Calculated properties

optB88-vdW//rev-vdW-DF2 gives CH3CO(ads) on Ru(0001) (remark: the same calculation in rev-vdW-DF2 missed its lab check) a ΔE_form with CH4, H2O and H2 gases as the energy reference of 1.32 eV.